Formula, Space group, System, Theory, Remark, Result
Co5Ni3, Cmmm, "Rh substituting for Co (site 1 of 3), 1 in 20", r2SCAN, -, density of states within about 0.4 eV of the Fermi level 0.872 states/eV per atom; spin polarisation near the Fermi level -69.06 %; net spin moment of the cell 44.78 μB; largest spin moment on one atom 2.007 μB
Sr2NbO4, I4/mmm, -, r2SCAN, -, density of states within about 0.4 eV of the Fermi level 0.360 states/eV per atom
AuPS2, -, "neutral S on the P site in a sheet, 32-atom supercell", MS0, doubtful, electron affinity 5.25 eV
Ca6SnO8, Fm-3m, "P replacing O (6-fold site), sublattice concentration 1/16", PBEsol, -, theoretical widest gap near the Fermi level 1.739 eV; theoretical gap between filled and empty levels 0.000 eV
Ti4Ga5Sn, P4/m, -, HSE06, -, theoretical band gap 0.00 eV
Ba3Cu2Si4, C2/m, "neutral vacant Si site (next to 2 Cu and 1 Si), 27-atom supercell", PBEsol, -, density of states within about 0.4 eV of the Fermi level 0.575 states/eV per atom
MoPd2(10-11) slab, R-3m, 11.9 Å thick film, r2SCAN, -, work function 4.78 eV
SnAs, P63/mmc, "(10-10) surface, 13.7 Å film", r2SCAN, -, surface energy 0.51 J/m2